First-principles data

At the r2SCAN+D3(BJ) level, an I dopant on a Te site (site 1 of 5) in Hf<sub>3</sub>ZrSe<sub>3</sub>Te<sub>5</sub> [P3m1, No. 156] (1 of 20 replaced) shows a density of states within about 0.4 eV of the Fermi level of 0.242 states/eV per atom.

At the DFT-r2SCAN level, a neutral missing Rb atom in RbHg<sub>2</sub>F<sub>5</sub> [Immm, No. 71] (relative to the pure elements, supercell of 32 atoms) shows a formation energy of 6.18 eV.

At the DFT-PBEsol level, a (100)-cut slab of TiVAl<sub>2</sub> (thickness ≈ 8 Å, indexed as {110} in the underlying tetragonal cell, Tl substituted for the outermost Al) shows a mean distance to the nearest neighbour of 2.701 Å, a height between the outermost atoms of 6.525 Å and a distance from a replaced site to the nearest atom of the rest of the film of 2.781 Å.

According to DFT-r2SCAN, Ti<sub>2</sub>Si<sub>3</sub>C<sub>5</sub> [Cm, No. 8] has a lattice constant a of 10.49 Å, a lattice constant b of 3.158 Å, a lattice constant c of 7.877 Å, a density of 3.488 g/cm³, a mean distance to the nearest neighbour of 1.916 Å and a β of the conventional cell of 118.8 °.

At the DFT-PBEsol level, a Co dopant on a Fe site in ScFeGe [P4/nmm, No. 129] (1 of 8 replaced) shows a lattice constant a of 3.775 Å, a lattice constant c of 6.520 Å, a mean distance from the doped site to its 12 nearest neighbours of 2.640 Å and a change in volume per atom of 0.152 %.

At the WC level, LiScPdGe [F-43m, No. 216] shows a formation energy of -0.80 eV per atom.

At the rVV10 level, BiTe<sub>2</sub>Br<sub>4</sub> [P-1, No. 2] shows a volume of 35.6 Å³ per atom.

According to DFT-PBEsol, Rb<sub>3</sub>K<sub>3</sub>Cd<sub>6</sub>As<sub>5</sub>P [P31m, No. 157] has a volume of 29.9 Å³ per atom.

At the DFT-HSE06 level, the (110) Hf<sub>3</sub>Pd<sub>5</sub> surface [P4/mmm, No. 123] (12.0 Å slab) shows a calculated band gap of 0.00 eV.

According to DFT-HSE06, BaLaCo2O5 [P4/mmm] has a net magnetic moment of 0.77 μB per atom.

According to r2SCAN+rVV10, a C dopant on a Se site in B3 beryllium selenide (1 of 27 replaced) (remark: doubtful: the moment doesn't fit the electron count, so bands are partly filled on this k-mesh) has a calculated widest gap near the Fermi level of 2.807 eV and a calculated gap between filled and empty levels of 0.000 eV. As measured, undoped BeSe (adamantine, F-43m) has a band gap of 4.3 eV (300 K).

At the r2SCAN+SOC level, AgCuTl<sub>2</sub>Cl<sub>6</sub> [I4/mmm, No. 139] shows a density of states within about 0.4 eV of the Fermi level of 0.216 states/eV per atom.

At the r2SCAN+D3(BJ)-ATM level, a neutral missing In atom (site 1 of 3) in a sheet of ordered In<sub>0.875</sub>Ga<sub>0.125</sub>Se (relative to the pure elements, supercell of 32 atoms) (remark: doubtful: it includes the strain energy of another functional's geometry) shows a formation energy of 3.33 eV.

According to DFT-r2SCAN, Ba<sub>2</sub>AgZn<sub>3</sub>Sb<sub>4</sub> [P-4m2, No. 115] has a shear modulus (Hill average) of 20.46 GPa, a Young's modulus (Hill average) of 54.16 GPa, an elastic constant C11 of 73.81 GPa, an elastic constant C12 of 49.04 GPa, an elastic constant C13 of 32.29 GPa and an elastic constant C33 of 86.38 GPa.

At the DFT-PBEsol level, an Ag dopant on an Al site (site 3 of 3) in RuAl<sub>6</sub> [Cmcm, No. 63] (1 of 24 replaced) shows a substitution energy of 0.29 eV.

According to BEEF-vdW, a Pt dopant on a Co site (12-fold site) in Co<sub>21</sub>B<sub>6</sub>Sn<sub>2</sub> [Fm-3m, No. 225] (1 of 21 replaced) (remark: doubtful: it includes the strain energy of another functional's geometry) has a substitution energy of 0.18 eV.

According to DFT-r2SCAN, an As dopant on a Ni site (11-fold site) in Ni<sub>2</sub>Ge (dinickel germanide) [P6<sub>3</sub>/mmc, No. 194] (1 of 24 replaced) has a density of states within about 0.4 eV of the Fermi level of 0.499 states/eV per atom.

At the r2SCAN+SOC level, a neutral missing C atom in Zr<sub>4</sub>AuSnC<sub>2</sub> [P-6m2, No. 187] (supercell of 32 atoms) shows a density of states within about 0.4 eV of the Fermi level of 0.516 states/eV per atom.

At the HISS level, Co<sub>2</sub>PtTe<sub>6</sub> [P-31m, No. 162] shows a density of states within about 0.2 eV of the Fermi level of 0.309 states/eV per atom.

At the DFT-PBEsol level, Ni6CoCu2In6 [R-3] shows a density of states within about 0.4 eV of the Fermi level of 0.729 states/eV per atom, a spin polarisation near the Fermi level of -26.48 %, a largest spin moment on one atom of 1.809 μB and an energy of mixing from Ni2CuIn2 and Ni2CoIn2 in the P-3m1 structure of -1.660 meV/atom.

According to HSEsol, a Se dopant on an Ir site in IrO<sub>2</sub> (iridium dioxide) [Pa-3, No. 205] (1 of 16 replaced) has a density of states within about 0.4 eV of the Fermi level of 0.427 states/eV per atom.

According to DFT-HSE06, a neutral Cd vacancy (site 4 of 5) in PbCd5S3Te3 [Cm] (36-atom cell, from the pure elements) (remark: doubtful: it includes the strain energy of another functional's geometry) has a formation energy of 2.90 eV.

According to DFT-r2SCAN, an As dopant on a Sb site in Y<sub>2</sub>Pt<sub>9</sub>Sb [P4/mmm, No. 123] (1 of 4 replaced) has a substitution energy of 0.89 eV.

According to BLYP, an I dopant on a Te site (next to 4 Ge and 2 Sn) in Sn<sub>3</sub>Ge<sub>3</sub>Se<sub>4</sub>Te<sub>2</sub> [Cm, No. 8] (1 of 6 replaced) (remark: doubtful: it includes the strain energy of another functional's geometry) has a substitution energy of 0.57 eV.

According to HSE12, the (11-20) BaPtTe surface [P6<sub>3</sub>/mmc, No. 194] (6.9 Å slab) has an electron affinity of 2.68 eV.

At the DFT-HSE06 level, a neutral H interstitial in YbAl2Si2 [P-3m1] (30-atom cell, from the pure elements) (remark: doubtful: it includes the strain energy of another functional's geometry) shows a formation energy of 0.52 eV.

At the TM level, Cl substituting for Se in K2Sc2Bi2Se [I4/mmm] (1 in 5) (remark: doubtful: it includes the strain energy of another functional's geometry) shows a substitution energy of -0.02 eV.

At the MEAM (force field) level, TiNi8 [I4/mmm] shows a volume of 11.2 Å³ per atom.

At the DFT-r2SCAN level, Sc<sub>3</sub>CAs [Cmcm, No. 63] shows a density of states within about 0.2 eV of the Fermi level of 0.703 states/eV per atom.

At the DFT-r2SCAN level, a Pt dopant on an Ag site (next to 12 Ag) in AuAg<sub>7</sub> [Fm-3m, No. 225] (1 of 28 replaced) shows a density of states within about 0.4 eV of the Fermi level of 0.250 states/eV per atom.

According to r2SCAN+D3(BJ), a sheet of Hf3Pt2Se10 [C2/m] (1 layer) has a calculated smallest direct gap of 1.093 eV.

At the DFT-r2SCAN level, a Mg dopant on a Hf site in OII-hafnium dioxide (1 of 8 replaced) shows a substitution energy of 7.56 eV.